Calculated properties

MgHf₂Ni₄Al (P3̄m1), (101̄0) in-plane biaxial strain of +1% / MACE-MPA-0 (machine-learned potential) / E(ε) − E(0): 2.427 meV atom⁻¹ / average in-plane stress (σxx + σyy)/2 (tensile > 0): 2.577 GPa
β-WB (Cmcm), ε_[010] = +0.8%, uniaxial / HSE06 / theoretical VBM–CBM gap: 0.0 eV [experimental value: unstrained WB (β, orthorhombic Bf CrB-type, Cmcm): band gap 0 eV (metallic, no gap)]
Zn₄Se₃S (P4̄3m) / SevenNet-0 (machine-learned potential) / bulk modulus: 61 GPa
CoAg₂Cu₃ (P3m1) / MS-PBEl / density of electronic states g(E) within roughly 0.2 eV on either side of the Fermi level: 0.426 states/eV per atom / maximum spin magnetic moment on a single atom: 1.981 μB
Si₄Ge₃Sn (Pmm2), (010) in-plane biaxial strain of +1.5% / PBEsol (remark: doubtful: the gap is so narrow that the bands may be inverted) / me*: 0.13 mₑ
BaIrBi₂ (Cmcm) / optPBE-vdW (remark: doubtful: it includes the strain energy of another functional's geometry) / formation energy from the elements: -0.4 eV per atom
Hf₄SnS₅Se₅ (P3m1) / SevenNet-0+D3(BJ) (machine-learned potential) / C44: 11.41 GPa / VRH Poisson's ratio: 0.265
Au2InSn (Pmmn), started as Pmmn / HSE06 (remark: doubtful: it includes the strain energy of another functional's geometry) / formation energy from the elements: -0.2 eV per atom
LaZrN₂ (R3̄m) / PBEsol / formation energy from the elements: -1.7 eV per atom
ZnGa₂Po₄ (Fmm2) / PBEsol / density: 7.659 g/cc / mean NN distance: 2.735 Å
NiSiP2 (P-4m2), P-4m2 order / PBEsol+DMFT / maximum long-time d-shell magnetic moment in the paramagnetic phase: 0.075 μB / largest instantaneous d-electron local moment: 1.020 μB / quasiparticle mass renormalization: 1.232
MgGa₂SnO₆ (P3̄m1) / MS2 / harmonic average of the effective mass of holes over crystal directions: 1.177 mₑ
MnFeB₈ (P2/m) / r²SCAN / a-axis length: 4.552 Å / lattice parameter b: 2.974 Å / unit-cell parameter c: 5.284 Å / density: 4.579 g/cc / mean NN distance: 1.760 Å / β angle of the conventional unit cell: 90.07 degrees
Ba₂TlVO₆ (R3̄), at the lattice parameters of Ba₂TlNbO₆ / HSE06 (remark: doubtful) / theoretical direct band gap: 2.113 eV / VRH shear modulus G: 47.19 GPa / Young's modulus E in the Hill approximation: 122.7 GPa / C11: 170.1 GPa / C12: 71.49 GPa / C13: 63.85 GPa
SnZn₂SeS₂ (C2/m) / HSE06 (remark: doubtful: it includes the strain energy of another functional's geometry) / formation energy from the elements: -0.4 eV per atom
SnInO4 (I-4m2) / MACE-MPA-0 (machine-learned potential) (remark: without LO-TO splitting) / highest phonon wavenumber at q = 0 (without LO–TO splitting): 555 cm⁻¹
Ni2GeO4 (Fd-3m) / PBEsol+SOC / net spin moment: 0.6 Bohr magnetons per atom
C₈H₂₀AsLiO₄ (C2/c), P = 3 GPa / r²SCAN+D3(BJ) / cell volume per atom: 7 Å³/atom
Mg₄PtRh (Cmmm) / HSE06 / density of electronic states g(E) within roughly 0.2 eV on either side of the Fermi level: 0.172 states/eV per atom
LiSbS2 (Pnma), at 3 GPa / PBEsol / theoretical direct band gap: 1.453 eV
Ni₃PdPt₄Pb₄ (Cm) / SevenNet-l3i5 (machine-learned potential) / lowest Γ-point phonon frequency excluding acoustic modes (imaginary reported as negative): 30.18 cm⁻¹
BaCaAg₂As₂ (P3̄m1), ε_[112̄0] = +1.5%, uniaxial / PET-OMat-S (machine-learned potential) / E(ε) − E(0): 1.493 meV atom⁻¹ / longitudinal stress in uniaxial tension (+) or compression (−): 1.255 GPa
Ti₄NiGaN₂ (P6̄m2) / r²SCAN / a-axis length: 2.973 Å / unit-cell parameter c: 12.94 Å / density: 5.831 g/cc / mean NN distance: 2.230 Å
Bi2Si3O9 (P63/m) / SCAN (remark: doubtful: it includes the strain energy of another functional's geometry) / formation energy from the elements: -2.4 eV per atom